With r2SCAN on r2SCAN+rVV10 geometries, we obtain for a surface W atom (bonded to 10 W, and to Cl of the adsorbate; level with the adsorbate-free surface's top heavy atom; one of 2 alike) beside the adsorbed product of the step TiCl4 → TiCl3* + Cl* on bare W(110) (coverage 0.88 per nm²) (remark: the product may have lower forms) a Bader charge of W (ground state) of 0.10 e and a Bader charge of W (with the core hole, counting its charge) of -0.46 e.